Computed values

When Pd$_{4}$Se$_{7}$S in P3m1 is calculated with DFT (LDA) (remark: doubtful: it includes the strain energy of another functional's geometry), the ΔE$_{mix}$ vs. P-3m1 PdSe$_{2}$ and P-3m1 PdS$_{2}$ is 1.915 meV/atom.
When Pd$_{2}$SeS$_{3}$ in P-3m1 is calculated with PET-OMat-S (machine-learned potential) (remark: doubtful: it includes the strain energy of another functional's geometry), the ΔE$_{mix}$ vs. P-3m1 PdSe$_{2}$ and P-3m1 PdS$_{2}$ is 3.281 meV/atom.